When the (001) MoTa4C4 surface in I4/m (MoTa4C4-terminated, with MoTa4C4 beneath) is calculated with r2SCAN meta-GGA, the work function is 3.72 eV.
When the (010) PuBr3-type dysprosium chloride surface (Cl-terminated, with 2 Cl beneath, from the bulk band edges) is calculated with HSE06 hybrid DFT (remark: 4f levels left out), the ionization energy is 8.40 eV.
When the (001) surface of Ba7B4S13 in C2/c (ending in half a plane of S over S) is calculated with r2SCAN+rVV10, the filled surface states above valence top is 0.43 eV and the tensile surface stress averaged over directions is 0.2 N/m.
When the hydrogen interstitial in BaP10 in Cmc2_1 (at the allowed chemical potentials that minimize its formation energy) is calculated with r2SCAN with HSE06 band edges, the formation energy with Fermi level in mid gap is 0.77 eV.
We ran r2SCAN meta-GGA on a neutral V vacancy in Sc2VIr5B2 in P4/mbm (V-rich) and found that its unrelaxed formation energy is 2.03 eV and its change of net moment is 2.6 μB.
When nitrogen substituting for selenium in Ga2AgAsSe2 in I-4m2 is calculated with r2SCAN+rVV10 with HSE06 band edges, the zero phonon line (electron capture at charge 0) is 0.61 eV, the relaxation energy (electron capture at charge 0) is 0.12 eV, the emission peak if radiative (electron capture at charge 0) is 0.48 eV and the emission width at 300 K (electron capture at charge 0) is 0.19 eV.
We ran r2SCAN with HSE06 band edges on niobium substituting for tungsten in WCaSr2O6 in P2_1/c and found that its unpaired electrons (charge +1) is 0.00, its unpaired electrons (charge 0) is 1 and its unpaired electrons (charge -1) is 0.00.
We ran HSE06 hybrid DFT on the aluminum–zirconium complex (Al_Ga–Zr_Ga) in β-gallium oxide (remark: shallow levels aren't counted) and found that its only stable charge is 1 e.
When the tin–fluorine complex (Sn_Si–F_i) in silicon (Si) is calculated with HSE06 hybrid DFT, the net spin moment (charge +1) is 0 μB and the net spin moment (charge -1) is 0 μB.
We ran r2SCAN with HSE06 band edges on Na on C's site in 4H-SiC in P63mc (site 2b at 1/3 2/3 0.44) and found that its unpaired electrons (charge +3) is 0.00, its unpaired electrons (charge +2) is 1, its unpaired electrons (charge 0) is 1 and its unpaired electrons (charge -1) is 0.00.
When the (001) Cd2Mg2TeSe3 surface in C2 (terminated by a half-occupied layer of Se, with Cd beneath and, on the other side, terminated by a half-occupied layer of Se, with Mg beneath) is calculated with r2SCAN+rVV10, the mean surface energy is 0.64 J/m², the filled surface states above valence top is 1.32 eV and the mean tensile surface stress averaged over directions is 0.2 N/m.
When C on O's site next to Zn on In's site in bixbyite In2O3 in Ia-3 is calculated with HSE06 hybrid DFT (remark: C_O–Zn_In(+5) may not be converged; C_O(+6) may not be converged), the binding energy (positive if they attract) (C_O(+6) + Zn_In(-1) → C_O–Zn_In(+5)) is 3.79 eV.
When a neutral Pt vacancy in SrPt4P6 in C2/c (site 4a at 0 0 0, Pt-rich) is calculated with r2SCAN meta-GGA, the formation energy is 2.64 eV.
When the (0001) SnTi2 surface in P6_3/mmc (terminated by a half-occupied layer of Ti, with TiSn beneath) is calculated with r2SCAN meta-GGA, the work function is 3.51 eV.
We ran r2SCAN+U on a neutral O vacancy in Ca3ZnCoO6 in C2/c (site 8f at 0.13 0.09 0.92, O-rich) and found that its change of net moment is 2 μB.
We ran r2SCAN meta-GGA on the (001) PtSn4-type Sn4Ir surface (terminated by 2 Sn, with Ir beneath) and found that its outer atoms move out from slab middle (Sn) is -0.13 Å.
When a random alloy of (Sb0.75Bi0.25)2Se3 in Pnma is calculated with HSE06 hybrid DFT, the theoretical band gap with spin-orbit coupling is 1.18 eV, the theoretical gap bowing is 0.12 eV and the bowing with spin-orbit coupling is 0.51 eV.
We ran DD-RSH-CAM on sulfur substituting for oxygen in monoclinic yttrium oxide (2a (0, 0, 0)) (remark: further charges may be stable) and found that its transition level above valence band (+4/0) is 1.94 eV, its transition level below conduction band (+4/0) is 4.98 eV, its transition level above valence band (0/-1) is 6.29 eV, its transition level below conduction band (0/-1) is 0.63 eV, its transition level above valence band (-1/-2) is 6.38 eV and its transition level below conduction band (-1/-2) is 0.54 eV.
We ran r2SCAN meta-GGA on the (001) surface of NaNbO2F2 in P21/c (ending in O over NaF, from the bulk band edges) and found that its electron affinity is 4.26 eV.
When the (110) GaMg2SbN4 surface in Pmn2_1 (GaN-terminated, with MgN beneath, from the bulk band edges) is calculated with HSE06 hybrid DFT, the electron affinity is 3.21 eV.
We ran r2SCAN meta-GGA on a dilute Mo solute in H-phase AlTi2N (remark: it replaces Al) and found that its heat of solution at saturation is 0.51 eV and its change of volume is -0.3 Å³ per solute atom.
We ran HSE06 hybrid DFT on the (100) CdBeSi2P4 surface in I-4 (terminated by 2 P, with BeCdSi2 beneath, from the bulk band edges) and found that its electron affinity is 3.77 eV.
When neodymium substituting for barium in BiMgBaF in P4/nmm is calculated with r2SCAN+rVV10 with HSE06 band edges (remark: 4f levels left out), the transition level above valence band (+1/0) is 1.48 eV and the transition level below conduction band (+1/0) is 0.02 eV.
When a dilute Al solute in In2PdCa in Cmcm is calculated with r2SCAN meta-GGA (remark: it replaces In), the heat of solution at saturation is 0.34 eV and the change of volume is -5.5 Å³ per solute atom.
We ran r2SCAN+rVV10 on the (110) Cu2CsBr3 surface in Cmcm (Br-terminated, with Cs beneath) and found that its surface energy is 0.21 J/m2.
We ran r2SCAN with HSE06 band edges on a silicon antisite on the magnesium site in MgBa4Si2N6 in Fddd (remark: further charges may be stable) and found that its zero phonon line (hole capture at charge +1) is 1.66 eV, its relaxation energy (hole capture at charge +1) is 1.27 eV, its mean phonon energy (hole capture at charge +1) is 41 meV, its lower bound on the Huang Rhys factor (hole capture at charge +1) is 31.2 and its classical barrier to nonradiative capture (hole capture at charge +1) is 0.03 eV.
When a vacant chlorine site in NbSe2Cl2 in P-1 (Wyckoff 2i, at 0.42 0.85 0.22 in direct coordinates) is calculated with r2SCAN+rVV10 with HSE06 band edges, the transition level above valence band (+1/0) is 0.89 eV, the transition level below conduction band (+1/0) is 0.98 eV, the transition level above valence band (0/-1) is 1.05 eV and the transition level below conduction band (0/-1) is 0.83 eV.
We ran r2SCAN+rVV10 on the (001) Ga4Ba7Sb9 surface in Pmmn (Sb-terminated, with Ba, Ba2Sb4, 2 Ga and 2 Ga beneath) and found that its outer atoms move out from slab middle (Sb) is -0.38 Å.
We ran r2SCAN+rVV10 on a self-trapped hole in NbAu3Te4 in P-43m (remark: no self-trapped carrier was found) and found that its trapping energy is 0.00 eV.
We ran r2SCAN with HSE06 band edges on interstitial titanium in pseudobrookite magnesium dititanate (remark: further charges may be stable) and found that its unpaired electrons (charge +4) is 0.00 and its unpaired electrons (charge +3) is 1.
When a neutral vacant phosphorus site in NASICON-type calcium zirconium phosphate (P-rich) is calculated with r2SCAN meta-GGA, the formation energy is 12.99 eV.
When fluorine substituting for selenium in bismuth oxyselenide (Bi2O2Se) in C2/c (at the allowed chemical potentials that minimize its formation energy) is calculated with r2SCAN+rVV10 with HSE06 band edges, the formation energy with Fermi level in mid gap is -0.03 eV.